We ran PW6B95-D3(BJ)//ωB97X-D3(BJ) on the product-side complex on the gas-phase ligand-exchange pathway from TiF4 + AlI3 to TiF3I + AlFI2 (multiplicity = 1) (remark: not checked against measurements) and found that its enthalpy relative to the separated reactants at 298 K is -101.8 kJ/mol.

When the product complex of the gas-phase silylation ScCp2Cl + SiH4 → Sc(SiH3)Cp2 + HCl (multiplicity = 1) is calculated with ωB97M-V//ωB97X-D3(BJ) (remark: not checked against measurements), the enthalpy relative to the separated reactants at 298 K is 158.1 kJ/mol.

When the product complex of the gas-phase silylation MoCp(CO)2(NO) + SiH4 → Mo(SiH3)(CO)2(NO) + CpH (singlet) is calculated with ωB97M-V//ωB97X-D3(BJ) (remark: not checked against measurements), the enthalpy relative to the separated reactants at 298 K is 116.7 kJ/mol.

When the product complex of the gas-phase reaction Ru(C2H5)Cp(CO)2 + SiH(OSiH3)3 → RuHCp(CO)2 + Si(OSiH3)3(CH2CH3) (singlet; second reactant: a molecular model of a hydride; surface modeled: silica) is calculated with PBE0-D3(BJ)//ωB97X-D3(BJ) (remark: not checked against measurements), the enthalpy relative to the separated reactants at 298 K is -107.9 kJ/mol.

We ran r2SCAN-D4//ωB97X-D3(BJ) on the reactant complex of the gas-phase protolysis Rh(acac)(cod) + CH3OH → Rh(CH3O)(cod) + Hacac (singlet; Hacac: acetylacetone (enol), acac: acetylacetonate, cod: 1,5-cyclooctadiene) (remark: not checked against measurements) and found that its enthalpy relative to the separated reactants at 298 K is -27.9 kJ/mol.

We ran r2SCAN-D4//ωB97X-D3(BJ) on the product-side complex on the gas-phase ligand-exchange pathway from MoO2F2 + Zn(C2H5)2 to MoO2(C2H5)F + Zn(C2H5)F (multiplicity = 1) (remark: not checked against measurements) and found that its enthalpy relative to the separated reactants at 298 K is -92.1 kJ/mol.

When the reactant complex of the gas-phase reaction CoCp(CO) + Si(OH)2(OSiH3)2 → CoH(OSi(OH)(OSiH3)2)Cp(CO) (triplet; second reactant: a molecular model of a geminal silanol; surface modeled: silica) is calculated with ωB97M-V//ωB97X-D3(BJ) (remark: not checked against measurements), the enthalpy relative to the separated reactants at 298 K is -44.2 kJ/mol.

When the product complex of the gas-phase protolysis Hf(N(CH3)2)4 + HCl → Hf(N(CH3)2)3Cl + HN(CH3)2 (multiplicity = 1) is calculated with ωB97M-V//ωB97X-D3(BJ) (remark: not checked against measurements), the enthalpy relative to the separated reactants at 298 K is -185.2 kJ/mol.